DFT results

Formula & Space group & Theory & Result \\
\hline
K$_2$Li$_4$UO$_6$ & P$\bar{3}$m1 & r²SCAN & density 4.14 g/cm³; energy above competing phases 155 meV/atom; cohesive energy 4.66 eV/atom \\
Cs3FeCl5 & P21/m & r2SCAN+U+rVV10 & density 3.81 g/cm³; energy above competing phases 29 meV/atom \\